{"compound": "KNaTe", "space_group": "Pnma", "method": "r2SCAN+rVV10", "formation energy per atom [eV atom⁻¹]": -1.21}
{"compound": "HgCu2GeSe2S2", "space_group": "C2", "method": "DFT-r2SCAN", "formation energy per atom [eV atom⁻¹]": -0.34}
{"compound": "Ti21Sc6C26", "space_group": "Fm-3m", "method": "DFT-r2SCAN", "formation energy per atom [eV atom⁻¹]": -0.85}
{"compound": "MoZnO4", "space_group": "I-4", "experiment": "MoZnO4 (P-1): formation enthalpy -1139.7 kJ/mol", "method": "DFT-r2SCAN", "formation energy per atom [eV atom⁻¹]": -1.94}
{"compound": "Zn19Mg7Cu2Te27", "space_group": "Imm2", "method": "DFT-r2SCAN", "formation energy per atom [eV atom⁻¹]": -0.64}
{"compound": "double perovskite SnMgLa2O6", "method": "DFT-r2SCAN", "formation energy per atom [eV atom⁻¹]": -3.08}
{"compound": "IrSnGe", "space_group": "C2/m", "method": "DFT-r2SCAN", "formation energy per atom [eV atom⁻¹]": -0.22}
{"compound": "Hf5Tl4O12", "space_group": "P-3", "method": "r2SCAN+rVV10", "formation energy per atom [eV atom⁻¹]": -2.83}
{"compound": "IrSrBa2O6", "space_group": "C2/m", "method": "DFT-r2SCAN", "formation energy per atom [eV atom⁻¹]": -2.31}
{"compound": "Gd2Ge2O7", "space_group": "P41212", "method": "DFT-r2SCAN", "formation energy per atom [eV atom⁻¹]": -2.78}
{"compound": "Y3O3ClF2", "space_group": "P-3m1", "method": "r2SCAN+rVV10", "formation energy per atom [eV atom⁻¹]": -3.97}
{"compound": "Ta2KRbTe2O12", "space_group": "P312", "method": "DFT-HSE06", "formation energy per atom [eV atom⁻¹]": -1.93}
{"compound": "MgCuSi2O6", "space_group": "P21/c", "method": "DFT-r2SCAN", "formation energy per atom [eV atom⁻¹]": -2.57}
{"compound": "GaPt2GeSe8", "space_group": "P2/m", "method": "r2SCAN+D4", "formation energy per atom [eV atom⁻¹]": -0.39}
{"compound": "NaPd2GaSe4", "space_group": "Pmmn", "method": "DFT-HSE06", "formation energy per atom [eV atom⁻¹]": -0.69}
{"compound": "ThZnAsN", "space_group": "P4/nmm", "method": "r2SCAN+rVV10", "formation energy per atom [eV atom⁻¹]": -1.34}
{"compound": "Ti6Au3N4", "space_group": "P-31m", "method": "DFT-r2SCAN", "formation energy per atom [eV atom⁻¹]": -1.36}
{"compound": "Rh2CaP", "space_group": "Cmcm", "method": "DFT-r2SCAN", "formation energy per atom [eV atom⁻¹]": -0.95}
{"compound": "Li6Bi7Te14", "space_group": "P2/m", "method": "r2SCAN+rVV10", "formation energy per atom [eV atom⁻¹]": -0.55}
{"compound": "Cd4Pd5Mn", "space_group": "P4/mmm", "method": "DFT-r2SCAN", "formation energy per atom [eV atom⁻¹]": -0.47}
{"compound": "Ni2VRe2AsO14", "space_group": "P-31c", "method": "r2SCAN+U+rVV10", "formation energy per atom [eV atom⁻¹]": -1.68}
{"compound": "CoY2La", "space_group": "Pnma", "method": "DFT-r2SCAN", "formation energy per atom [eV atom⁻¹]": -0.05}
{"compound": "Mg23Y6", "space_group": "Fm-3m", "method": "DFT-r2SCAN", "formation energy per atom [eV atom⁻¹]": -0.07}
{"compound": "Ca15ScBO48Se15", "space_group": "P1", "method": "r2SCANh", "formation energy per atom [eV atom⁻¹]": -2.10}